Calculated properties

r2SCAN+rVV10 run on otherwise H-covered Si(110), band of the umbrella of SiH3 bonded to Ge (one mode per cell) at the reacting site after the step SiH4(g) → SiH3* + H* (at two bonded surface atoms (bare Ge and bare Ge)), 1.3 nm² cell (remark: not checked against measurements; this method's intensities are noisy on Si and Ge, and weak ones by twofold or more; the product may have lower forms) finished: infrared intensity (per cell, field normal to the surface) = 110 km/mol
rev-vdW-DF2 run on α-cristobalite SiO2(101) with 4.9 single silanols per nm², band of the O-H stretch of weakly hydrogen-bonded OH bonded to Si (4 modes per cell) at the reacting site before the step O-H* + MoOCl4 → O-MoOCl3* + HCl, 1.6 nm² cell (remark: not checked against measurements) finished: infrared intensity (per cell, field normal to the surface) = 66 km/mol